Computed values

Formula; Space group; System; Theory; Calculated band gap [eV]
Y₂RePt₃Si₄; P4̄m2; -; hybrid DFT (HSE06); 0.00
C6H16B2Cl4N2; P-1; +4.5% biaxial strain in the (001) plane; rVV10; 5.65